Computed values

Q: What does harmonic transition-state theory on r2SCAN+rVV10//rev-vdW-DF2 give for the elementary step CH$_3$CH(CH$_3$)OH* → CH$_3$C(CH$_3$)OH* + H* on the Ir(111) surface precovered by 2.5 Me-amd nm⁻² (1.61 nm² cell, Me-amd: N,N'-dimethylacetamidinate) (remark: the same calculation in rev-vdW-DF2 missed its lab check on clean surfaces' barriers; any barrier to entering the layer is left out; may be too fast, as any rise to the separated fragments isn't counted)?
A: The log10 of the reaction probability per collision from the gas (300 °C, if the layer doesn't block it) is -3.8.

Task: estimate the harmonic transition-state theory on rev-vdW-DF2 result for the reaction Ru(chd)(CO)3* → Ru(chd)(CO)2* + CO* on Ru(10-15) precovered with 5.9 NH per nm² (1.69 nm² cell, chd: 1,3-cyclohexadiene) (remark: this method missed its lab check on clean surfaces' barriers; the layer rearranges into a higher form than its reference, and a lower one may exist; the search may have missed a lower arrangement of the layer; may be too fast, as any rise to the separated fragments isn't counted).
Answer: log10 of the reaction probability per collision from the gas (300 °C, if the layer doesn't block it) 0.0

Task: estimate the harmonic transition-state theory on RPBE//rev-vdW-DF2 result for SiHCl$_3$* → SiHCl$_2$* + Cl* on Co/Si-terminated CoSi(100) with 1.3 iPr-amd per nm² (1.56 nm² cell, iPr-amd: N,N'-diisopropylacetamidinate) (remark: any barrier to entering the layer is left out; the saddle is mainly another motion than the bond's breaking).
Answer: log10 of the reaction probability per collision from the gas (300 °C, if the layer doesn't block it) -15.2

Task: estimate the harmonic transition-state theory on rev-vdW-DF2 result for the reaction Rh(acac)(CO)2* → Rh(CH3C(O)CHC(CH2)O)(CO)2* + H* on Rh(211) precovered with 7.9 O per nm² (1.78 nm² cell, acac: acetylacetonate) (remark: this method missed its lab check on clean surfaces' barriers; the layer rearranges into a higher form than its reference, and a lower one may exist; may be too fast, as any rise to the separated fragments isn't counted).
Answer: log10 of the reaction probability per collision from the gas (300 °C, if the layer doesn't block it) -1.1